Computed values

[PBEsol+D3(BJ)] cubic ordered Na0.75Li0.25H in Pm-3m, no. 221: relative permittivity εr (electronic contribution, averaged over directions) = 3.441
[mBJ] α-cristobalite SiO2 in P41212, F substituting for O, 12.5% F (remark: doubtful): calculated width of the largest electronic gap close to EF = 4.691 eV [observed: undoped SiO2 (phase not stated): band gap = 9.0 eV (indirect)]
[DFT-PBEsol] (10-10)-oriented hexagonal Cd3Se2Te surface in P6_3mc, no. 186, 7.6 Å thick film: electron affinity χ = 4.27 eV
[PET-MAD-S 1.6 (machine-learned potential)] hcp Cu in P63/mmc, neutral Cu interstitial, 36-atom cell, from the pure elements: formation energy E_f = 3.86 eV
[DFT-PBE] Ni3Pd, (111) film, film thickness ~8 Å: lattice parameter a = 5.155 angstrom, average nearest-neighbour interatomic distance = 2.525 angstrom, geometric thickness (center to center of the outermost atoms) = 6.436 angstrom
[DFT-PBEsol] orthorhombic TlCl (thallium chloride) in Cmcm, no. 63, tellurium replacing chlorine, substituted fraction x = 1/12: substitutional energy = 2.69 eV
[DFT (LDA)] (001)-oriented tetragonal Ru2Al3 surface in I4/mmm, no. 139, 21.4 Å thick film (remark: doubtful): density of electronic states g(E) within roughly 0.2 eV on either side of the Fermi level = 0.232 states/eV per atom
[DFT-PBE] rhombohedral ScAlO3 (scandium aluminate) in R32, no. 155, indium replacing aluminum, substituted fraction x = 1/8: substitutional energy = 3.77 eV
[DFT-PBE] trigonal Al6PAs4Sb in P3m1, no. 156, neutral arsenic-site vacancy (site 3 of 4), 48-atom simulation cell: mean radial shift ⟨Δr⟩ of the defect's first neighbours (negative if inward) = -0.266 angstrom, maximum atomic displacement in the host lattice = 0.621 angstrom
[r2SCAN+D4] rhombohedral ordered In0.5Al0.5As0.5Sb0.5 in R3m, no. 160: density of electronic states g(E) within roughly 0.2 eV on either side of the Fermi level = 0.413 states/eV per atom, mean carrier speed at the Fermi energy = 8.133 10⁵ m/s
[PBEsol+D3(BJ)] (11-20)-oriented wurtzite cadmium selenide surface in P6_3mc, no. 186, 6.4 Å thick film: electron affinity χ = 4.10 eV [observed: CdSe (wurtzite, P63mc): electron affinity = 4.95 eV (300 K)]
[DFT-r2SCAN] Hf3N4 in I-43d, neutral N vacancy, 28-atom cell, N-rich (remark: doubtful): formation energy E_f = 5.03 eV